Simulation summary

With HSE, we obtain for rhombohedral ScGaO$_2$ (space group R-3m, #166) a theoretical band-gap energy of 0.0 eV.

Calculations on cubic CsRaLaMoO$_6$ (space group F-43m, #216) with HSE yield a theoretical band-gap energy of 3.3 eV.

Calculations on monoclinic CON$_2$S$_2$ (space group C2/c, #15) with HSE06+D3 yield a theoretical band-gap energy of 1.7 eV.

With HSE, we obtain for trigonal BaMg$_2$P$_2$ (space group P-3m1, #164) a theoretical band-gap energy of 1.8 eV.

With r²SCAN, we obtain for trigonal Sc$_2$MnNi$_2$Ga (space group P-3m1, #164) a theoretical band-gap energy of 0.0 eV.

Calculations on tetragonal Ti$_2$Co$_3$CuGa$_2$ (space group P4$_2$/mcm, #132) with r²SCAN yield a theoretical band-gap energy of 0.0 eV.

Calculations on triclinic Cu$_2$PtRuO$_5$ (space group P-1, #2) with r²SCAN yield a theoretical band-gap energy of 0.2 eV.

With HSE, we obtain for SnNb2SbO7F (space group P21) a theoretical band-gap energy of 3.6 eV.

With HSE, we obtain for tetragonal LiSr$_2$FeN$_2$ (space group P4$_2$/mmc, #131) a theoretical band-gap energy of 0.0 eV.

With r²SCAN, we obtain for triclinic Ba$_3$V$_4$Ag$_3$ (space group P-1, #2) a theoretical band-gap energy of 0.0 eV.

Calculations on BaCaGe (space group Pnma) with r²SCAN yield a theoretical band-gap energy of 0.5 eV.

Calculations on La2Cu2O5 (space group P2/c) with r²SCAN+U yield a theoretical band-gap energy of 1.4 eV.

Calculations on orthorhombic Na$_4$Mg$_4$Pb$_3$ (space group Immm, #71) with r²SCAN yield a theoretical band-gap energy of 0.0 eV.

With r²SCAN+U+rVV10, we obtain for monoclinic NiFe$_2$Cl$_6$ (space group C2, #5) a theoretical band-gap energy of 2.6 eV.

With r²SCAN, we obtain for orthorhombic CaCdSe$_2$ (space group Pmn2$_1$, #31) a theoretical band-gap energy of 1.1 eV.

Calculations on Mg4Ti3VN8 (space group R-3m) with GGA-PBEsol yield a theoretical band-gap energy of 0.0 eV.